r2SCAN meta-GGA gives the (131) facet of Y<sub>6</sub>C<sub>3</sub>S<sub>2</sub> (C2/m) (3 Y termination above C<sub>3</sub>S<sub>2</sub>) a mean of the two principal surface stresses (tension positive) of 1.5 N/m.